Computed values

Crystal & Symmetry & System & Theory & Remark & Result \\
\hline
Al(CH3)I2 on the Al/Cu-terminated (101) facet of the θ phase of CuAl2 & - & - & r²SCAN+rVV10//rev-vdW-DF2 & the same calculation in rev-vdW-DF2 missed its lab check on binding energies; some starts fell apart, so it may be short-lived & ΔG_ads (harmonic approximation, 200 °C, 10 Pa) -0.52 eV; ΔG_ads (harmonic approximation, 300 °C, 10 Pa) -0.25 eV; ΔG_ads (harmonic approximation, 400 °C, 10 Pa) 0.01 eV \\
antipolar orthorhombic (Pbca) HfO2 with S on 6.25% of the anion sites & - & stress-free, Hf32O60S4 cell & LDA & not checked against measurements & minimum pseudocubic lattice parameter 4.993 Å; bpc (apc ≤ bpc ≤ cpc) 5.050 Å; length of the longest pseudocubic cell edge 5.256 Å \\
six-coordinated surface site of ScF3(100) & - & reaction Sc* + F* + HBr(g) → ScBr* + HF(g) at a top Sc atom (originally bonded to 6 F), 1.62 nm² surface cell & HSE06-D3(BJ)//r²SCAN+rVV10 & not checked against measurements & reaction energy for uptake of the ligand -0.08 eV \\
amorphous ZrF4 & - & reaction Zr* + F* + Zn(C2H5)2(g) → Zr(C2H5)* + ZnF(C2H5)(g) at a top Zr atom (originally bonded to 6 F), 1.39 nm² cell & ωB97M-V//r²SCAN+rVV10 & not checked against measurements; one site of one small amorphous model & reaction energy for uptake of the ligand 1.08 eV \\
P21/c HfO2 with 12.5% of the cations replaced by Y and 6.25% by W & - & unstressed, disorder represented by a single Hf26Y4W2O64 quasirandom cell & LDA & not checked against measurements & one third of the trace of the optical dielectric tensor 5.10 \\
short-circuited Zr(0001)/wurtzite ZnO(0001)/Zr(0001) capacitor & - & 8 cation monolayers, hcp Zr strained to match the film in-plane, single-domain & LDA on r²SCAN+rVV10 geometries & not checked against measurements; an interface reacted; sensitive to the k-mesh; a band edge is near the Fermi level in r2SCAN+rVV10, so carriers may spill into the film & E⊥ in the film (normal to the film plane, negative if opposing P) -0.1 MV/cm \\
formation of MoP* and NH3* from Mo(NH3)P* on the Mo/N-terminated (001) facet of β-phase Mo2N & - & - & rev-vdW-DF2 & this method puts whole depositions too far uphill; the program warned about an electronic state & energy change of the surface reaction, each species adsorbed on its own 0.18 eV \\
rutile germania & P42/mnm & N-for-O substitution next to a N-for-O substitution, most stable geometry for each charge state & HSE06 & the supercell may bias an open shell's anisotropy; its two charges lie on unlike sites or axes; not checked against measurements & defect level E(+2/0) − Ev, hydrostatic strain with ΔV/V₀ = -1.5% 1.364 eV; defect level E(+2/0) − Ev, hydrostatic strain with ΔV/V₀ = +1.5% 1.546 eV; defect level E(+2/0) − Ev, (001) biaxial strain of -2% 1.300 eV; defect level E(+2/0) − Ev, (001) biaxial strain of +2% 1.668 eV; thermodynamic transition level (+2/0) relative to the valence band maximum, uniaxial stress along [100] giving -1% strain, energetically preferred orientation 1.444 eV; thermodynamic transition level (+2/0) relative to the valence band maximum, uniaxial stress along [100] giving +1% strain, energetically preferred orientation 1.493 eV \\